Simulation summary

GGA-PBEsol run on TiTa [Cmmm], (010) surface, 6.9 Å film finished: density of states N(E) averaged over approximately EF ± 0.2 eV = 1.691 states/eV per atom
GGA-PBEsol run on WTeMo₂O₁₂ [P4] finished: a = 5.241 Å, cell parameter along the c axis = 7.698 Å, calculated density = 5.461 g/cm^3, average distance from each atom to its closest neighbor = 1.852 Å, Mo–neighbour distance averaged over the 6 closest atoms = 1.903 Å